First-principles data

1. wurtzite zinc oxide, Zn vacancy neighboring F incorporated on the O sublattice (VZn–FO), charge 0, spin 1/2, about C1 symmetry, nucleus: O with 4 Zn at 1.95 to 1.99 Å, 3.01 Å from the atom with the most spin: HSE06 isotropic hyperfine parameter a for ¹⁷O -4.17 MHz, axial component of the ¹⁷O hyperfine tensor, (A∥ − A_iso)/2 -5.98 MHz, nuclear quadrupole coupling constant of ¹⁷O -0.65 MHz, asymmetry parameter of the electric-field-gradient (EFG) tensor 0.40, atomic spin population (Voronoi partitioning) 0.032 electrons, N_s↑ − N_s↓ in the atom's PAW sphere 0.001 electrons
2. formation of [La(H3SiO4)(H2O)7]²⁺ and 2 H2O from [La(H2O)9]³⁺ and H3SiO4⁻ in aqueous solution, ligand, in any protonation state: silicate: PBE0-D3(BJ)/SMD//B3LYP-D4 with no outer waters (remark: the same calculation in ωB97M-V/SMD missed its lab check; the method's mean absolute error on like measurements is 8.8 log units) base-10 logarithm of the binding constant K at 25 °C 10.2
3. AlF3(s) (R-3c), etch reaction AlF3(s) + Hacnac(g) → AlF2(acnac)(g) + HF(g) (acnac = 4-iminopent-2-en-2-olate): RPBE//r2SCAN+rVV10 (remark: only r2SCAN+rVV10 has a lab check's verdict) overall reaction energy per removed atom 1.02 eV
4. amorphous gallium zinc oxide with an atomic Ga:Zn ratio of 1:5, O atom (neighbours Ga at 1.91 Å (which has 4 O), Zn at 1.97 Å (4 O), Zn at 2.03 Å (4 O), Zn at 2.03 Å (4 O)), defect-free, melt-quenched sample 1: r2SCAN ΔSCF (remark: not checked against measurements; a learned potential made the glass) O 1s core-level shift (CLS) from the mean O binding energy in the pristine film 0.30 eV
5. otherwise H-covered 4H-SiC(0001), reaction SiH3* + H* → SiH2* + H2(g) (elimination from an adsorbed fragment; the group's H leaves with the other site's H, and its Si atom bonds to that site) at two neighbouring top atoms (Si-SiH3 and Si-H), 0.98 nm² cell: rev-vdW-DF2//r2SCAN+rVV10 (remark: not checked against measurements) E_a 2.91 eV, reverse activation energy relative to the adsorbed products 1.61 eV
6. dissociative electron attachment to gas-phase Si3H8 yielding H⁻ and SiH(SiH3)2: r2SCAN-D4//ωB97X-D3(BJ) (remark: not checked against measurements) 0 K thermochemical threshold energy 2.80 eV
7. one manganese atom on an unsupported hexagonal BN monolayer with a 21.8° tilt boundary of five- and seven-membered rings, with B-B bonds, adatom site after deposition from below: r2SCAN+rVV10 net Bader charge of Mn 0.51 e, Mn magnetic moment (Hirshfeld) 5.14 μB, total spin moment of the cell 5 μB, d_min(Mn–B) 2.33 Å, d_min(Mn–N) 2.42 Å
8. AlMe3 adsorbed on a free monolayer of MoSe2, molecular adsorbate, areal density 0.66 nm⁻²: rev-vdW-DF2//r2SCAN+rVV10 (remark: not checked against measurements; counts from the monomer, though the vapour can be largely dimers) ΔE_ads (negative means binding) -0.50 eV